Ba2AgMoO6 [P4/mnc] by r²SCAN+U => volume 14.5 Å³/atom
Ca2AlTaO6 [P21/c] by r²SCAN => computed band gap 4.77 eV